Computed values

crystal  space group  functional  E_form [eV atom⁻¹]
cesium protactinium uranium oxide (CsPaUO6)  Imma  r²SCAN  -3.35
Ac3SbS6  Cmc21  r²SCAN+rVV10  -1.96
Y6MgIn  P4/mmm  r²SCAN  -0.15
Ru-Pd-Pt compound RuPdPt2  R-3m  r²SCAN  0.00
Li4Pa3Se8  R-3m  r²SCAN+rVV10  -1.49
Zr-Mn-Al compound ZrMnAl2  Cmcm  r²SCAN  -0.42
barium iron zirconium oxide (Ba3Fe2ZrO8)  P-3m1  r²SCAN+U  -2.77
Y-Pt-Ga compound YPt4Ga  Cmcm  r²SCAN  -0.90
Y8PSe3S4  R-3m  r²SCAN  -2.15
Sc6SnAs2Se3  C2/m  r²SCAN  -1.57
calcium silver germanide (Ca3Ag7Ge4)  C2/m  r²SCAN  -0.29
Mg-Ga-Bi compound MgGa2Bi  P4/mmm  r²SCAN  0.06